DFT results

crystal & symmetry & method & formation energy per atom [eV per atom] & measured \\
\hline
Ca3Bi2 & P-3m1 & r2SCAN+rVV10 & -1.03 & formation enthalpy = -448 kJ/mol (La2O3 type (D5_2), 298 K) \\
Sc2Pd2Sn & R-3m & DFT-r2SCAN & -0.85 & - \\
Nb2Te3 & P21/m & DFT-r2SCAN & -0.52 & - \\
Zn4Al & R-3m & DFT-r2SCAN & 0.03 & - \\
Hf6Co2Ir & Immm & DFT-r2SCAN & -0.40 & - \\
Ag2InTeSe4 & I-4m2 & DFT-r2SCAN & -0.24 & - \\
MnH2Cl4 & C2/m & r2SCAN+U+rVV10 & -1.01 & - \\
ordered SrAu2Sn0.5Ge1.5 & P-4m2 & DFT-r2SCAN & -0.53 & - \\
KCuScF6 & C2 & DFT-r2SCAN & -3.17 & - \\
ZrTi2Au & Ama2 & DFT-r2SCAN & -0.35 & - \\
CoPd2Te4 & C2/m & DFT-r2SCAN & -0.23 & - \\
CaCuN & P4/mmm & DFT-r2SCAN & -0.57 & - \\
Ca2YbBN3 & P4/mmm & DFT-r2SCAN & -1.31 & - \\
Mg2AgZn3 & R-3m & DFT-r2SCAN & -0.18 & - \\
NbRuGa & P63/mmc & DFT-r2SCAN & -0.40 & - \\
Rb3SrCd2Cl9 & P-3m1 & r2SCAN+rVV10 & -2.07 & - \\